First-principles data

Formula & Symmetry & Method & Result \\
\hline
Pd$_{8}$BAs$_{2}$ & C2/m, No. 12 & r2SCAN & bulk resistivity times mean free path along the axis where the product is largest 21.5 ×10⁻¹⁶ Ω m² \\
Ga$_{2}$Ag$_{5}$La & Immm, No. 71 & r2SCAN & bulk resistivity times mean free path along the axis where the product is largest 18.2 ×10⁻¹⁶ Ω m² \\
In$_{3}$Ni$_{3}$Mg$_{2}$ & P6$_{3}$/mcm, No. 193 & r2SCAN & bulk resistivity times mean free path along the axis where the product is largest 21.9 ×10⁻¹⁶ Ω m² \\
Ru$_{5}$VNb$_{2}$ & Pbam, No. 55 & r2SCAN & bulk resistivity times mean free path along the axis where the product is largest 30.0 ×10⁻¹⁶ Ω m² \\
Mo$_{5}$NbTa$_{6}$ & Cmmm, No. 65 & r2SCAN & bulk resistivity times mean free path along the axis where the product is largest 8.69 ×10⁻¹⁶ Ω m² \\
Rh$_{8}$Eu$_{3}$B$_{6}$ & Fmmm, No. 69 & r2SCAN & bulk resistivity times mean free path along the axis where the product is largest 27.8 ×10⁻¹⁶ Ω m²; spin polarization of the current -38 % \\
Ti$_{12}$Zr$_{6}$O & R-3m, No. 166 & r2SCAN & bulk resistivity times mean free path along the axis where the product is largest 22.4 ×10⁻¹⁶ Ω m² \\
Ni3Sn-type LaAl3 & P63/mmc & r2SCAN & bulk resistivity times mean free path along the axis where the product is largest 37.7 ×10⁻¹⁶ Ω m² \\
Zr$_{3}$Y$_{2}$Ge$_{4}$ & P2$_{1}$/c, No. 14 & r2SCAN & bulk resistivity times mean free path along the axis where the product is largest 36.8 ×10⁻¹⁶ Ω m² \\
PtSr$_{2}$GeN & P2$_{1}$/m, No. 11 & r2SCAN & bulk resistivity times mean free path along the axis where the product is largest 125 ×10⁻¹⁶ Ω m² \\
Sc8C3OS3 & R-3m & r2SCAN & bulk resistivity times mean free path along the axis where the product is largest 35.2 ×10⁻¹⁶ Ω m² \\
Ru$_{2}$YB$_{2}$ & I4/mmm, No. 139 & r2SCAN & bulk resistivity times mean free path along the axis where the product is largest 28.1 ×10⁻¹⁶ Ω m² \\